Simulation summary

Compound	Space group	Theory	Energy of formation [eV/atom]
CsCu3Sc2S5	Cmcm	r2SCAN meta-GGA	-1.4
Sc₂BrCl₂	C2/m, No. 12	r2SCAN+rVV10	-1.9
Mg2Pd5Cu	Pbam	r2SCAN meta-GGA	-0.5
CuRh₃Cr₂	P4/mmm, No. 123	r2SCAN meta-GGA	-0.1
PtNiFe₂	P4/mmm, No. 123	r2SCAN meta-GGA	-0.2
Pd₈B₂As	C2/m, No. 12	r2SCAN meta-GGA	-0.2
HoI2Br	C2/m	r2SCAN+rVV10	-1.8
IrK₃F₆	P2₁/c, No. 14	r2SCAN meta-GGA	-2.5
Ca₆Ge₂NF	Fm-3m, No. 225	r2SCAN meta-GGA	-1.3
Al₂V₅	C2/m, No. 12	r2SCAN meta-GGA	-0.2
RuNiLaGe₂	I-4m2, No. 119	r2SCAN meta-GGA	-0.7
Ru₂YB₂	Fddd, No. 70	r2SCAN meta-GGA	-0.6
Ir₂TiCaSi	I-4m2, No. 119	r2SCAN meta-GGA	-0.9
ZnMo₂	P-3m1, No. 164	r2SCAN meta-GGA	0.1
Ag₂Cs₂SeS	P2₁/m, No. 11	r2SCAN+rVV10	-0.8
Ga₂Pb₅Cl₁₂	C2/m, No. 12	r2SCAN+rVV10	-1.2
AlPtCa₂O₆	P2₁/c, No. 14	r2SCAN meta-GGA	-2.4
K2NaPuCl6	P21/c	r2SCAN+rVV10	-2.4
CoAuSe2	P21/m	r2SCAN meta-GGA	-0.3
YTaPd2Sn2	Pmn21	r2SCAN meta-GGA	-0.6
AuRh₂Zr₂	P4/mbm, No. 127	r2SCAN meta-GGA	-0.8
Hf₃O₃N₂	Cmc2₁, No. 36	r2SCAN meta-GGA	-2.9
Fe₄O₅F₃	P1, No. 1	r2SCAN+U	-1.9
RhLa₂Ge	Amm2, No. 38	r2SCAN meta-GGA	-0.9
CaFe2SnO6	R3	r2SCAN+U	-2.1
PbLu2Br2	R-3m	r2SCAN+rVV10	-1.3
In₅Mg₃Ba₂	Ibam, No. 72	r2SCAN meta-GGA	-0.4
C₁₃H₁₄N₂O₄	P-1, No. 2	r2SCAN+rVV10	-0.2
Sn₆PTe₃S₂	C2/m, No. 12	r2SCAN+rVV10	-0.3
PdSrSb	P-6m2, No. 187	r2SCAN+rVV10	-1.0
Au₂MgSrSi₂	P-3m1, No. 164	r2SCAN meta-GGA	-0.5
Ga₃Cu₂Pd	Pmc2₁, No. 26	r2SCAN meta-GGA	-0.2